First-principles data

orthorhombic CoMnPdPt₅ (Pmm2) was studied in PW91, where its magnetic moment equals 0.88 μ_B/atom.

hexagonal Cl₃N₃Ni₂Sc₂ (P6̄m2) was studied in DFT (LDA), where its magnetic moment equals 0.20 μ_B/atom.

Within DFT-PBE, trigonal Ba₂HfS₆V (P3̄m1) is found to have a magnetic moment of 0.07 μ_B/atom.

Within DFT-r2SCAN, Rb4CuVF8 (P4/mmm) is found to have a magnetic moment of 0.25 μ_B/atom.

rhombohedral CoIr (R3̄m) (-2.4% [0001] uniaxial strain) was studied in optB88-vdW, where its magnetic moment equals 0.00 μ_B/atom.

Within DFT-r2SCAN, monoclinic F₂FeLiO (C2/c) is found to have a magnetic moment of 0.00 μ_B/atom.

Within DFT-PBEsol, monoclinic Fe₂PdPt (C2/m) is found to have a magnetic moment of 1.58 μ_B/atom.

Within PW91, tetragonal Bi₂CaMn (P4/nmm) ([110]–[001] shear strain: +1.5%) (remark: not the ground state) is found to have a magnetic moment of 1.04 μ_B/atom.